Crystal & Space group & System & experimental value & Functional & Remark & Result \\
\hline
monoclinic Si$_3$GeC$_6$ & Cm, #8 & -2.4% axial strain in the [100] direction & - & GGA-PBEsol & - & onset of the high-absorption region (α ≥ 10/μm) 3.342 eV; reflectance (589 nm) 26.30 %; index of refraction n for 589 nm light 3.105; absorption index k at 589 nm 0.030; index of refraction n for 193 nm light 3.589; absorption index k at 193 nm 2.043 \\
monoclinic LaWO$_4$ & C2/c, #15 & (010) biaxial strain, ε = -1% & - & r2SCAN meta-GGA & - & average DOS within approximately ±0.4 eV of the Fermi level 0.381 states/eV per atom; strain energy E$_s$ 1.899 meV atom⁻¹; average in-plane stress (tensile positive) -2.269 GPa \\
RbMgBiCl6 & P312 & at 3 GPa & - & HSE06+BSE & - & median optical excitation energy 8.040 eV \\
tetragonal ZrGe$_5$N$_8$ & I-4, #82 & - & - & HSE06 hybrid DFT & - & calculated E$_g$ 2.78 eV \\
orthorhombic ZrNbZn$_6$ & Amm2, #38 & - & - & HSE06 hybrid DFT & - & calculated E$_g$ 0.00 eV \\
Y3Sb2Te & P-3m1 & - & - & r2SCAN meta-GGA & - & average DOS within approximately ±0.2 eV of the Fermi level 0.294 states/eV per atom; isotropic shear modulus μ (Hill approximation) 39.03 GPa; E$_{Hill}$ 97.04 GPa; c$_{11}$ 112.9 GPa; c$_{12}$ 32.57 GPa; c$_{13}$ 44.70 GPa \\
cubic CoV & Pm-3m, #221 & - & - & HSE06 hybrid DFT & - & net magnetization 1.00 μ_B/atom \\
Ti3Rh & Cmcm & - & - & PET-OMat-S (machine-learned potential) & without LO-TO splitting & highest Γ-point phonon frequency 281 1/cm \\
orthorhombic Ti$_6$AlSn & Pmm2, #25 & - & - & PET-OMAD-S (machine-learned potential) & without LO-TO splitting & highest Γ-point phonon frequency 318 1/cm \\
orthorhombic NbMo & Cmmm, #65 & - & - & r2SCAN meta-GGA & - & average DOS within approximately ±0.2 eV of the Fermi level 0.608 states/eV per atom; mean magnitude of the group velocity on the Fermi surface 7.701 10⁵ m/s \\
CCl3F & Pnma & at 6 GPa & - & DFT-LDA & - & calculated direct gap E$_g$,dir 5.022 eV \\
tetragonal CuAuAgIn & I-4m2, #119 & 6 GPa & - & DFT-LDA & - & average volume per atom 15.4 A^3/atom \\
CuBSSe & Cc & +0.8% biaxial strain in the (100) plane & - & HSE06 hybrid DFT & - & average volume per atom 15.7 A^3/atom \\
monoclinic Sn$_5$C$_4$Si & Cm, #8 & - & - & SevenNet-0 (machine-learned potential) & - & isotropic shear modulus μ (Hill approximation) 14.43 GPa; E$_{Hill}$ 39.19 GPa; VRH Poisson's ratio 0.358; isotropic aggregate V$_P$ 3.311 km/s; aggregate shear-wave velocity V$_S$ 1.558 km/s; Debye temperature from elastic wave velocities 196.7 K \\
ilmenite-type zinc metastannate & - & -1% axial strain in the [0001] direction & - & HSE06 hybrid DFT & - & average electron effective mass 0.24 m0 \\
tetragonal Fe$_4$CoZn$_5$ & P4/mmm, #123 & - & - & SevenNet-l3i5 (machine-learned potential) & - & bulk modulus K 157 GPa \\
cubic Sc$_3$GeN & Pm-3m, #221 & 3 GPa & - & r2SCAN meta-GGA & - & average volume per atom 16.1 A^3/atom \\
hexagonal MgTl$_2$P$_2$ & P6$_3$/mmc, #194 & - & - & PBEsol+D3(BJ) & - & average DOS within approximately ±0.2 eV of the Fermi level 0.183 states/eV per atom \\
tetragonal MgNi$_2$Si$_3$ & I4/mmm, #139 & - & - & PET-OMat-S (machine-learned potential) & - & bulk modulus K 114 GPa \\
trigonal Rh$_4$NiCu$_5$ & P3m1, #156 & - & - & PET-OMat-S (machine-learned potential) & - & heat of formation 0.07 eV atom⁻¹ \\
monoclinic NaTlAs & C2/m, #12 & - & - & DFT-LDA & doubtful: it includes the strain energy of another functional's geometry & heat of formation -0.18 eV atom⁻¹ \\
tetragonal V$_3$As$_2$ & P4/m, #83 & (110) biaxial strain, ε = -3% & unstrained V3As2 (P4/m): a = 9.413, c = 3.336 Å (single crystal, X-ray diffraction) & GGA-PBEsol & - & unit-cell parameter c 3.152 Å; crystal density 7.391 g/cm³; ⟨d$_{NN}$⟩ 2.422 Å; shortest As–X distance (X in the first shell) 2.365 Å; longest center-to-vertex distance in the As coordination polyhedron 2.720 Å; out-of-plane strain ε$_⊥$ for the (110) orientation 2.462 % \\
rhombohedral Ag$_7$Zr$_6$F$_{31}$ & R-3, #148 & +0.5% axial strain in the [11-20] direction & - & DD-r2SCANH & - & calculated E$_g$ 6.76 eV \\
monoclinic In$_5$P$_2$As$_2$Sb & C2, #5 & - & - & GFN1-xTB (tight binding) & - & isotropic shear modulus μ (Hill approximation) 15.81 GPa; E$_{Hill}$ 43.36 GPa; VRH Poisson's ratio 0.371; empirically predicted hardness H$_V$ 2.387 GPa; isotropic aggregate V$_P$ 3.816 km/s; aggregate shear-wave velocity V$_S$ 1.727 km/s \\